First-principles data

hybrid DFT (HSE06) predicts that Se-substitutional Mg in freestanding ML 2H-WSe2 (remark: a lower bound, as the guest's own compounds aren't counted; not checked against measurements) has a formation energy when neutral (W-rich, with Mg from hcp Mg) of 2.23 eV and a formation energy when neutral (Se-rich, with Mg from hcp Mg) of 3.20 eV.